[PBEsol] Hg8S5Se3 (P3m1), +1.6% uniaxial strain along [0001]: average transverse strain = -0.513 %